interstitial C near the a-Al2O3/a-InGaZn4O7 interface, 0.1 Å into the amorphous Al2O3 from interface 2, bonded to 2 O + 1 Zn at charge +3, bonded to 1 Ga + 1 O + 1 Zn at charge 0 by HSE06 hybrid DFT (remark: one site in one model; this method missed its lab check) -> isotropic C-13 hyperfine coupling of the atom with the most spin at charge state +1 -3.6 MHz